Calculated properties

compound, system, theory, remark, result
vacant O site in amorphous In–Ga–Zn oxide (In:Ga:Zn = 3:2:1), site-averaged value, HSE06 (relaxed in HSE06), "a learned potential made the glass; probably too shallow; leaves out levels buried in the valence band, so may be too shallow; some of its traps are shallow in r2SCAN, and may ionise in a larger cell", filled Kohn-Sham defect level relative to the conduction band minimum (charge 0) -1.22 eV
an O vacancy in amorphous In-Ga-Zn oxide (In:Ga:Zn = 1:2:1), mean over 8 sites with 1 In + 2 Ga around the O site, HSE, a learned potential made the glass; probably too shallow; leaves out levels buried in the valence band, filled Kohn-Sham defect level relative to the conduction band minimum (charge 0) -1.77 eV
low-density amorphous InGaZnO4 (4.75 g/cm³) with an O vacancy, "averaged over 3 O sites, each coordinated by 3 In", HSE, a learned potential made the glass; probably too shallow; leaves out levels buried in the valence band, filled Kohn-Sham defect level relative to the conduction band minimum (charge 0) -1.42 eV
O vacancy holding one H in amorphous Ga-Zn oxide (Ga:Zn = 1:5), "average of 5 sites, each surrounded by 1 Ga + 2 Zn", HSE, "a learned potential made the glass; not checked against measurements; leaves out levels buried in the valence band; some of its traps are shallow in r2SCAN, and may ionise in a larger cell", filled Kohn-Sham defect level relative to the conduction band minimum (charge -1) -1.01 eV
an O vacancy in amorphous In-Ga-Zn oxide (In:Ga:Zn = 1:1:2), mean over sites, HISS, "a learned potential made the glass; leaves out levels buried in the valence band, so may be too shallow; some of its traps are shallow in r2SCAN, and may ionise in a larger cell", filled Kohn-Sham defect level relative to the conduction band minimum (charge 0) -2.04 eV
hydrogen interstitial (H_i) in amorphous Ga-Zn oxide with Ga:Zn = 1:1, site-averaged value, HISS, "a learned potential made the glass; not checked against measurements; leaves out levels buried in the valence band, so may be too shallow; some of its traps are shallow in r2SCAN, and may ionise in a larger cell", "filled Kohn-Sham defect level relative to the conduction band minimum (charge -1, as a hydroxyl beside two trapped electrons) -2.26 eV"
vacant O site in amorphous In–Ga–Zn oxide (In:Ga:Zn = 5:1:3), site-averaged value, HSE, "a learned potential made the glass; probably too shallow; leaves out levels buried in the valence band, so may be too shallow; some of its traps are shallow in r2SCAN, and may ionise in a larger cell", filled Kohn-Sham defect level relative to the conduction band minimum (charge 0) -0.97 eV
H_O (one H on an O site) in amorphous In-Ga-Zn oxide with In:Ga:Zn = 4:2:3, site-averaged value, HSE, "a learned potential made the glass; not checked against measurements; leaves out levels buried in the valence band, so may be too shallow; some of its traps are shallow in r2SCAN, and may ionise in a larger cell", filled Kohn-Sham defect level relative to the conduction band minimum (charge -1) -0.78 eV